RPBE//rev-vdW-DF2 gives the reaction CH3CH2I* → C2H5* + I* on Ru(0001) precovered with 1.9 chd per nm² (1.59 nm² cell, chd: 1,3-cyclohexadiene) (remark: the clean surface's cell may differ in width; further bonds break past the saddle) a transition-state destabilisation relative to the clean surface, both energies referenced to the gas (positive = less stable) of 0.46 eV.